Computed values

Calculations on tetragonal Pb2TiNbO6 in No. 123 (biaxial ε_∥ = +2%, (001) plane) with DFT (PBEsol) yield a density of states N(E) averaged over approximately E_F ± 0.2 eV of 0.259 states/eV per atom, an E(ε) − E(0) of 11.13 meV/atom and a mean biaxial stress (tension positive) of 6.753 GPa.